Calculated properties

Calculations on Ga5Rh2 (P-1, No. 2) with mBEEF yield a D(E) averaged from about 0.4 eV below to about 0.4 eV above E_F of 0.211 states/eV per atom.